Calculated properties

With HSE06 with spin–orbit coupling, we obtain for electrons as charge carriers in Al1 Mg1 O5 P1 in P2_1/c a S at carrier concentration 1e+18 cm⁻³ and T = 300 K of -400 μV/K, a S at carrier concentration 1e+19 cm⁻³ and T = 300 K of -210 μV/K and a S at carrier concentration 1e+20 cm⁻³ and T = 300 K of -66 μV/K.
Calculations on electrons as charge carriers in strontium lanthanum scandium oxide SrLaScO4 in Cmc2_1 with r²SCAN with spin–orbit coupling yield a S at carrier concentration 1e+18 cm⁻³ and T = 300 K of -529 μV/K, a S at carrier concentration 1e+19 cm⁻³ and T = 300 K of -334 μV/K, a S at carrier concentration 1e+20 cm⁻³ and T = 300 K of -160 μV/K and a S at carrier concentration 1e+21 cm⁻³ and T = 300 K of -35 μV/K.
With r²SCAN with spin–orbit coupling, we obtain for positive charge carriers (holes) in strontium tungsten oxide Sr3W2O9 in C2/c a S at carrier concentration 1e+18 cm⁻³ and T = 300 K of 725 μV/K, a S at carrier concentration 1e+19 cm⁻³ and T = 300 K of 527 μV/K, a S at carrier concentration 1e+20 cm⁻³ and T = 300 K of 329 μV/K and a S at carrier concentration 1e+21 cm⁻³ and T = 300 K of 134 μV/K.
Calculations on electrons as charge carriers in aluminate sodalite Sr4Al6WO16 in I-43m with HSE06 with spin–orbit coupling yield a S at carrier concentration 1e+18 cm⁻³ and T = 300 K of -418 μV/K, a S at carrier concentration 1e+19 cm⁻³ and T = 300 K of -225 μV/K and a S at carrier concentration 1e+20 cm⁻³ and T = 300 K of -75 μV/K.